Calculated properties

formula & symmetry & theory & computed VBM–CBM gap [eV] \\
\hline
Al3SbP2 & Cmc21 & HSE06 & 2.17 \\
Li6Nb5WOF35 & P1 & G0W0 with spin-orbit coupling & 8.11 \\